Hf2RuSi2(0 1 0) surface (space group C2/m, no. 12), thickness t = 8.0 Å
functional: r2SCAN meta-GGA
computed bandgap energy: 0.00 eV

Ge2Sb2SeTe4(0 1 0) surface (space group Cm, no. 8), thickness t = 5.9 Å
functional: PET-OMat-S (machine-learned potential)
surface energy γ: 0.04 J/m²

La3Mo2WN6 (space group C2/m, no. 12)
functional: rev-vdW-DF2
computed bandgap energy: 0.00 eV

CaCu4In8 (space group C2/m), neutral In vacancy (site 4 of 4), 26-atom cell
functional: BEEF-vdW
mean density of states in a window of roughly ±0.4 eV centred on EF: 0.348 states/eV per atom